Calculated properties

## an intermediate of the gas-phase ligand exchange Zr(N(CH3)2)4 + SiH2Cl2 → Zr(N(CH3)2)3Cl + SiH2ClN(CH3)2, singlet, with both the old and the new bonds
ωB97M-V//ωB97X-D3(BJ) results
remark: not checked against measurements
298 K enthalpy referenced to the isolated reactants: -59.7 kJ/mol

## pre-reaction complex of the gas-phase protolysis HfI4 + H2O2 → Hf(OOH)I3 + HI, singlet
PW6B95-D3(BJ)//ωB97X-D3(BJ) results
remark: not checked against measurements
298 K enthalpy referenced to the isolated reactants: -54.7 kJ/mol

## complex of Al(C2H5)3 with atomic oxygen that precedes the gas-phase abstraction yielding Al(C2H4)(C2H5)2 and OH, triplet
PW6B95-D3(BJ)//ωB97X-D3(BJ) results
remark: not checked against measurements
298 K enthalpy referenced to the isolated reactants: -207.6 kJ/mol

## the reactant complex of the gas-phase protolysis ReCl5 + H2O2 → Re(OOH)Cl4 + HCl, triplet
r²SCAN-D4//ωB97X-D3(BJ) results
remark: not checked against measurements; strong spin-orbit coupling is left out
298 K enthalpy referenced to the isolated reactants: -58.1 kJ/mol

## the product complex of the gas-phase silylation Pt(acac)2 + SiHCl3 → Pt(SiCl3)(acac) + Hacac, singlet; Hacac: acetylacetone (enol), acac: acetylacetonate
ωB97M-V//ωB97X-D3(BJ) results
remark: not checked against measurements
298 K enthalpy referenced to the isolated reactants: -85.0 kJ/mol

## the product complex of the gas-phase ligand exchange In(CH3)3 + BBr3 → In(CH3)2Br + BBr2CH3, singlet
r²SCAN-D4//ωB97X-D3(BJ) results
remark: not checked against measurements
298 K enthalpy referenced to the isolated reactants: -178.4 kJ/mol

## product complex of the gas-phase ligand exchange Pt(acac)2 + SiCl4 → Pt(acac)Cl + SiCl3OC(CH3)(CHC(CH3)(O)), singlet; acac: acetylacetonate
PW6B95-D3(BJ)//ωB97X-D3(BJ) results
remark: not checked against measurements; a run didn't converge
298 K enthalpy referenced to the isolated reactants: -29.9 kJ/mol

## the reactant complex of the gas-phase ligand exchange PtH(CH3)2Cp + BH3 → PtH2(CH3)Cp + BH2CH3, singlet
PBE0-D3(BJ)//ωB97X-D3(BJ) results
remark: not checked against measurements
298 K enthalpy referenced to the isolated reactants: -53.7 kJ/mol

## pre-reactive complex for gas-phase ligand exchange between ZrH2Cl2 and SiH4 to form ZrH3Cl and SiH3Cl, singlet
r²SCAN-D4//ωB97X-D3(BJ) results
remark: not checked against measurements
298 K enthalpy referenced to the isolated reactants: -41.6 kJ/mol

## pre-reactive complex for gas-phase ligand exchange between WCl5 and Al(C2H5)3 to form W(C2H5)Cl4 and Al(C2H5)2Cl, doublet
ωB97M-V//ωB97X-D3(BJ) results
remark: not checked against measurements; strong spin-orbit coupling is left out
298 K enthalpy referenced to the isolated reactants: -38.7 kJ/mol

## product complex of the gas-phase silylation Ni(CH2CHCH2)Cp + Si2Cl6 → Ni(SiCl3)Cp + SiCl3CH2CHCH2, singlet
PW6B95-D3(BJ)//ωB97X-D3(BJ) results
remark: not checked against measurements
298 K enthalpy referenced to the isolated reactants: -112.9 kJ/mol

## intermediate of the gas-phase ligand exchange CoCp2 + Al(CH3)3 → Co(CH3)Cp + Al(CH3)2Cp, doublet, with both the old and the new bonds
PW6B95-D3(BJ)//ωB97X-D3(BJ) results
remark: not checked against measurements
298 K enthalpy referenced to the isolated reactants: 18.3 kJ/mol